Computed values

According to DFT (r2SCAN), SrPt3Si2 in P6/mmm has a heat of formation of -0.89 eV atom⁻¹.

According to DFT (r2SCAN), Sc5IrAl4 in P4/mmm has a resistivity–mean free path product along the worst axis of 34.9 ×10⁻¹⁶ Ω m².

At the DFT (r2SCAN) level, LiEu4Ti3O12 in P-1 shows a net magnetization of 1.25 μ_B/atom.

At the DFT (r2SCAN) level, YbPb3 in Pm-3m shows an imaginary part of the dielectric constant due to interband transitions at 0.5 eV of 138, an imaginary part of the dielectric constant due to interband transitions at 0.75 eV of 118, an imaginary part of the dielectric constant due to interband transitions at 1 eV of 84, an imaginary part of the dielectric constant due to interband transitions at 1.25 eV of 76, an imaginary part of the dielectric constant due to interband transitions at 1.5 eV of 44 and an imaginary part of the dielectric constant due to interband transitions at 2 eV of 17.

According to DFT (r2SCAN), eta-Mo4Co2C has a Mo 4d PDOS at EF (states/eV/Mo atom) of 0.58, a Co 3d PDOS at EF (states/eV/Co atom) of 0.46 and a C 2p PDOS at EF (states/eV/C atom) of 0.087.

At the DFT (r2SCAN) level, ScHfCoRh in F-43m shows a C11 of 253 GPa, a C12 of 96.6 GPa and a C44 of 70.6 GPa.

At the r²SCAN+U level, Ag5Co3F12 in P-62m shows a log-log slope of magnetic moment versus volume of 0.00 and a bulk modulus (K) of 66.7 GPa.

According to DFT (r2SCAN), Ba2Au3InSn4 in P-4m2 has a reflectivity at 450 nm of 52 %, a reflectivity at 550 nm of 55 %, a reflectivity at 633 nm of 55 % and a reflectivity at 650 nm of 55 %.

According to DFT (r2SCAN), Li7NpS6 in R3 has a net magnetization of 0.14 μ_B/atom.

According to DFT (r2SCAN), La11Mn3C18 in R-3 has a r²SCAN bandgap excluding SOC of 0.50 eV.

At the DFT (r2SCAN) level, Ti3MoC3 in Cmcm shows a lightness in the CIE L*a*b* color space of 75, an a* (CIELAB colour) of 1, a CIELAB yellow-blue coordinate b* of 2 and a chroma C* of 3.

According to DFT (r2SCAN), Y3Ag2In4 in C2/m has a modulus of rigidity of 38.7 GPa, an E of 98.0 GPa, a transverse contraction ratio of 0.26, a crystal density of 7.18 g/cm³, a bulk modulus (K) of 67.3 GPa and an elastic anisotropy (universal index) of 0.24.